Calculated properties

Task: estimate the PBE+U result for Ca2TiMn2O8 (space group C2/m) (remark: doubtful: it includes the strain energy of another functional's geometry).
Answer: mixing enthalpy with respect to C2/m Ca2Mn3O8 and C2/m Ca2Ti3O8 17.80 meV per atom